Simulation summary

We ran r2SCAN on Nb at the Hf position in baddeleyite-type HfO2 (net spin 1 μB at charge 0 and 2 μB at charge -1) (remark: such values missed their lab check) and found that its Franck–Condon shift dFC in charge state 0, from the geometry of charge state -1 is 0.83 eV, its Huang–Rhys factor for lattice relaxation after the charge-state change -1 → 0, evaluated in charge state 0 is 15, its accepting-mode phonon energy ħΩ for charge state 0, along the 0/-1 configuration coordinate is 48 meV, its Franck–Condon shift dFC in charge state -1, from the geometry of charge state 0 is 0.77 eV, its Huang–Rhys factor for lattice relaxation after the charge-state change 0 → -1, evaluated in charge state -1 is 14 and its accepting-mode phonon energy ħΩ for charge state -1, along the 0/-1 configuration coordinate is 46 meV. We ran r2SCAN on Cu in an interstitial position in quartz (SiO2) (space group P3_221) (net spin 1 μB at charge 0 and 0 μB at charge -1, in a metastable form at charge 0) (remark: one charge is never the lowest (negative U); such values missed their lab check) and found that its Franck–Condon shift dFC in charge state 0, from the geometry of charge state -1 is 1.05 eV, its Huang–Rhys factor for lattice relaxation after the charge-state change -1 → 0, evaluated in charge state 0 is 35, its accepting-mode phonon energy ħΩ for charge state 0, along the 0/-1 configuration coordinate is 22 meV, its Franck–Condon shift dFC in charge state -1, from the geometry of charge state 0 is 1.13 eV, its Huang–Rhys factor for lattice relaxation after the charge-state change 0 → -1, evaluated in charge state -1 is 43 and its accepting-mode phonon energy ħΩ for charge state -1, along the 0/-1 configuration coordinate is 20 meV.